DFT results

crystal; case; functional; remark; result
diffusion of O along the Σ3 (112) symmetric tilt grain boundary with a [1-10] tilt axis in bcc Mo; -; PBEsol; "the same calculation in r2SCAN missed its lab check; the saddle lies below the minimum in this method, so it's no true barrier"; "activation energy in the easiest direction minus the bulk value 1.05 eV; segregation-corrected activation energy difference, Q_gb + E_seg − Q_bulk (easiest direction) -0.54 eV"
Ru self-diffusion along the Σ13 (31-40)[0001] symmetric tilt grain boundary in hcp Ru; -; RPBE; "the same calculation in r2SCAN missed its lab check; may depend on the cell's width"; activation energy in the easiest direction minus the bulk value -2.55 eV
Al self-diffusion along the coherent interface of Al(111) with Ti-terminated TiN(111); commensurate 1:1 interface supercell, rotated 0°, TiN strained -5.6%/-5.6%; RPBE; "the same calculation in r2SCAN missed its lab check; an idealized interface; may depend on the cell's width; the saddle lies below the minimum in this method, so it's no true barrier"; activation energy in the easiest direction minus the bulk value 0.00 eV
Cr diffusion along the Σ9 (221)[1-10] STGB in fcc Au; -; r2SCAN; "this method missed its lab check; may depend on the cell's width"; "activation energy in the easiest direction minus the bulk value -0.25 eV; segregation-corrected activation energy difference, Q_gb + E_seg − Q_bulk (easiest direction) -0.25 eV"
Rh self-diffusion along the coincidence interface of Rh(111) with Ti(0001); matched at 16:13 surface cells, rotated by 13.9°, Ti strained by 1.6% and 1.6%; RPBE; "the same calculation in r2SCAN missed its lab check; an idealized interface; metastable, as the host can rebuild around the defect; the defect probably lies lower away from the interface; a lower path may exist"; activation energy in the easiest direction minus the bulk value -0.56 eV
S diffusion along the Σ9 (221)[1-10] STGB in fcc Ag; -; PBEsol; "the same calculation in r2SCAN missed its lab check; may depend on the cell's width"; "activation energy in the easiest direction minus the bulk value -0.79 eV; segregation-corrected activation energy difference, Q_gb + E_seg − Q_bulk (easiest direction) -1.23 eV"
Ti self-diffusion along the (11-21)[1-100] STGB in hcp Ti; -; PBEsol; "the same calculation in r2SCAN missed its lab check; not relaxed in its magnetic state; may depend on the cell's width"; activation energy in the easiest direction minus the bulk value -0.89 eV
Cu self-diffusion along the Σ13 (510)[001] symmetric tilt grain boundary in fcc Cu; -; RPBE; "the same calculation in r2SCAN missed its lab check; may depend on the cell's width"; activation energy in the easiest direction minus the bulk value -1.33 eV
Cu self-diffusion along the coincidence interface of Cu(111) with Ti(0001); matched at 4:3 surface cells, rotated by 30°, Ti strained by -0.6% and -0.6%; PBEsol; "the same calculation in r2SCAN missed its lab check; an idealized interface; metastable, as the host can rebuild around the defect; may depend on the cell's width"; activation energy in the easiest direction minus the bulk value -0.60 eV
Mo self-diffusion along the coincidence interface of Mo(110) with Ta-terminated WC-type TaN(0001); matched at 15:14 surface cells, rotated by 0.4°, TaN strained by 1.4% and -0.7%; RPBE; "the same calculation in r2SCAN missed its lab check; an idealized interface; metastable, as the host can rebuild around the defect"; activation energy in the easiest direction minus the bulk value -0.35 eV
Al self-diffusion along the Σ11 (332)[1-10] symmetric tilt grain boundary in fcc Al; -; PBEsol; "the same calculation in r2SCAN missed its lab check; may depend on the cell's width"; activation energy in the easiest direction minus the bulk value -0.58 eV
Mn diffusion along the coincidence interface of Cu(111) with Ti-terminated TiN(111); matched at 4:3 surface cells, rotated by 30°, TiN strained by -2.4% and -2.4%; r2SCAN; "this method missed its lab check; an idealized interface; may depend on the cell's width"; "activation energy in the easiest direction minus the bulk value -0.43 eV; segregation-corrected activation energy difference, Q_gb + E_seg − Q_bulk (easiest direction) -0.41 eV"
Mo self-diffusion along the coincidence interface of Mo(110) with Ru(0001); 15:16 interface supercell, azimuthal rotation 24.7°, misfit strain of 3% and 0.9% taken up by Ru; RPBE; "the same calculation in r2SCAN missed its lab check; an idealized interface; metastable, as the host can rebuild around the defect; may depend on the cell's width"; activation energy in the easiest direction minus the bulk value -1.02 eV
W self-diffusion along the Σ19 (116)[1-10] symmetric tilt grain boundary in bcc W; -; PBEsol; "the same calculation in r2SCAN missed its lab check; may depend on the cell's width"; activation energy in the easiest direction minus the bulk value -3.52 eV
Mo self-diffusion along the coincidence interface of Mo(110) with bcc Ta(110); 9:8 interface supercell, azimuthal rotation 19.5°, misfit strain of 1.1% and 1.1% taken up by Ta; RPBE; "the same calculation in r2SCAN missed its lab check; an idealized interface; metastable, as the host can rebuild around the defect; the defect probably lies lower away from the interface; an atom of the conductor has entered the other material"; activation energy in the easiest direction minus the bulk value 0.33 eV